Calculated properties

When Ge diffusing by the vacancy mechanism in ruthenium monosilicide [#221] (substituting for Si, as a complex with a vacant Si site) is calculated with optB86b-vdW on r²SCAN geometries (remark: not checked against measurements), the solute-vacancy binding energy (positive if they attract) is 0.04 eV.

When an O vacancy with added 2 H near the interface of Al2O3 on Ge(001) (0.4 Å into the amorphous Al2O3 from interface 1, the upper (001) face of Ge against Al2O3) is calculated with HSE06 hybrid DFT (remark: one site in one model; the passivant doesn't stay bonded at the defect; not checked against measurements), the binding energy (positive if bound) relative to 2 free H atoms (charge 0 before and after) is 5.72 eV, the binding energy (positive if bound) relative to 2 free H atoms (Fermi level at mid-gap of Ge) is 5.72 eV and the binding energy (positive if bound) relative to 2 free H atoms (Fermi level at the CBM of Ge) is 5.72 eV.